| formula | space group | system | method | mean atomic volume [Å3/atom] |
|---|---|---|---|---|
| TiZn2Si | P4/mmm | +2% biaxial strain in the (001) plane | HSE | 14.6 |
| GaAlP2 | R-3m | - | DFT-LDA | 20.2 |
| CsLuInF7 | Amm2 | - | r²SCAN | 16.4 |
| CuGa2AsS2 | I-4m2 | - | r²SCAN | 20.0 |
| V2Ru3Zn | P4/mmm | -2.4% uniaxial strain along [001] | HSE12 | 13.1 |
| Ga4NAs2P | P3m1 | - | GFN1-xTB (tight binding) | 20.9 |
| Mg2Hg4Se3S3 | P1 | - | r²SCAN | 26.5 |
| ScSeF | C2/m | +2.25% biaxial strain in the (001) plane | r²SCAN+D3(BJ) | 18.2 |
| FeNi3S4 | P-43m | - | MACE-MPA-0 (machine-learned potential) | 16.5 |
| Ba2AuSb | Fm-3m | +4.5% biaxial strain in the (001) plane | TM | 36.2 |
| CdHgS2 | P3m1 | 3 + 3 superlattice | Stillinger-Weber (force field) | 25.0 |
| CsK2LaI6 | R3 | - | r²SCAN | 53.3 |
| GaAl2BN4 | I-42m | -3% biaxial strain in the (001) plane | vdW-DF2 | 9.6 |
| Au2In2SnSb | P-4m2 | - | r²SCAN | 24.9 |
| InB4NP4 | R3m | - | r²SCAN | 12.5 |
| GeSi3 | P-4m2 | ε_[100] = +1.6%, uniaxial | r²SCAN | 20.9 |